## Pd5Al3 in Pbam
RPBE//rev-vdW-DF2 results
remark: counts from a falsely ferromagnetic state of an element
E_form: -0.83 eV per atom

## hydroxylated (-111) face of monoclinic-phase HfO2 bearing 2.3 terminal and 2.3 bridging OH groups per square nanometer, surface Hf atom (bonded to 6 O, and to N of the adsorbate; 1.8 Å below the adsorbate-free surface's top heavy atom) beside intact adsorbed NH3, surface concentration Γ = 0.76 nm⁻²
r2SCAN ΔSCF on r2SCAN+rVV10 geometries results
remark: its lab check passed, but had no case like this; its calibration, in a metal, may not carry over; less sure for a transition metal in a compound
Hf 4f7/2 binding energy (referenced to the vacuum level of the adsorbate-free surface, calibrated to one measured line): 21.45 eV

## CH3CHCH2_ads → CH3CHCH_ads + H_ads step on the Ru/Si-terminated surface of CsCl-type RuSi(110)
optB88-vdW//rev-vdW-DF2 results
remark: not checked against measurements
Δ_rE for separately adsorbed species: 0.32 eV

## decomposition of surface-bound CH3CH2CH3 to surface-bound CH3CH2CH2 and hydrogen adatom on Ru(10-11)
rev-vdW-DF2 results
TS C···H distance (bond cleavage): 1.55 Å
modulus of the imaginary harmonic frequency of the transition structure on a rigid slab: 875 cm^-1
Q_ads^TS (Bader, net): -0.12 e
zero-point energy correction to the forward activation energy: -0.13 eV

## gas-phase ion-pair formation e⁻ + AuMe(C2H4) → Au(C2H4)⁺ + CH3⁻ + e⁻
CCSD(T)//ωB97X-D3(BJ) results
remark: not checked against measurements
thermodynamic threshold (T = 0 K): 10.06 eV

## a-In–Ga–Zn–O with cation ratio In:Ga:Zn = 3:1:1, O atom (neighbours Ga at 1.89 Å (which has 4 O), In at 2.04 Å (5 O), In at 2.06 Å (3 O); 2.52 Å from the defect) at an O vacancy holding one H (charge 0; as H on metal; the missing O was bonded to 4 In; nearest metals In at 2.1 Å, In at 2.1 Å, In at 2.6 Å, In at 2.6 Å and In at 2.9 Å)
HSE06 on r2SCAN geometries results
remark: a learned potential made the glass; it may ionize in a larger cell; this form is never the stable one in HSE06
N_s↑ − N_s↓ in the atom's PAW sphere: 0.005 electrons
spin-up minus spin-down p occupancy of the atom's PAW sphere: 0.062 electrons

## wurtzite Al0.75Sc0.25N with Be on 8.33% of the cation sites and O on 8.33% of the anion sites, stress-free, one quasi-random Al32Sc12Be4N44O4 cell
r2SCAN+rVV10 results
remark: this method missed its lab check
ε_xx^∞ (x ⊥ c): 4.64
optical dielectric constant along the c-axis: 4.88

## perovskite CdZrO3, stress-free, space group R3c, pseudocubic axes a ≤ b ≤ c
r2SCAN+rVV10 results
remark: not checked against measurements
mean bridging-anion bond angle between neighbouring octahedra: 144.0 deg
maximum deviation from 90° of the angles between lattice vectors: 2.3 deg

## ZnTe in F-43m, La on Zn's site
r2SCAN+rVV10 results
number of unpaired electrons per defect of charge +1: 0.0
number of unpaired electrons per defect of charge 0: 1

## pristine NiAl (110) facet, Cl atom (bonded to B, and to Al of the surface; one of 2 alike) of intact adsorbed BCl3, surface concentration Γ = 1.08 nm⁻²
RPBE ΔSCF on r2SCAN+rVV10 geometries results
remark: its lab check passed, but had no case like this
binding energy of the Cl 2p3/2 photoemission line (zero at the Fermi level, calibrated using one measured line): 199.08 eV

## HfZrO4 in P-1, Ge-for-Zr substitution (Ge(Zr)), ordered phase of the alloy
HSE06 results
remark: the host's gap may be too narrow
(0/-2) defect level above the top of the valence band: 3.81 eV
(0/-2) defect level below the bottom of the conduction band: 1.64 eV

## the gas-phase dissociation nPr⁺ (rearranged) → C3H6 + H⁺, parent molecule: propyl radical
ωB97M-V//ωB97X-D3(BJ) results
remark: not checked against measurements
dissociation energy at 0 K: 7.75 eV

## N_O defect in a-In-Ga-O (In/Ga = 3/1), O site, originally CN = 4 with r(Ga–O) = 1.84, 1.98 Å and r(In–O) = 2.24, 2.43 Å
HSE06 results
remark: a learned potential made the glass; not checked against measurements, and a related check on crystals missed; one site in one model
(+1/-1) defect level above the top of the valence band: 2.00 eV

## gas-phase dissociative electron attachment e⁻ + GeH3(iBu) → GeH2(iBu)⁻ + H
ωB97M-V//ωB97X-D3(BJ) results
remark: not checked against measurements
thermodynamic threshold (T = 0 K): 2.03 eV

## reaction Al(Me-amd)(C2H5)2* → Al(C2H5)2* + Me-amd* on Al-terminated RuAl(100), Me-amd: N,N'-dimethylacetamidinate
RPBE//rev-vdW-DF2 results
intrinsic activation energy of the surface step, from the adsorbed reactant: 0.38 eV
apparent activation energy relative to the gas-phase reactant: 0.45 eV

## NiCl2(10-14), reaction Ni(CH3CN)2* + 2 Cl* → Ni vacancy + NiCl2(CH3CN)2(g) at a top Ni atom (originally bonded to 5 Cl), 1.44 nm² cell
RPBE//r2SCAN+rVV10 results
remark: not checked against measurements; another spin state is close in energy
ΔE_des of the etch product: 0.10 eV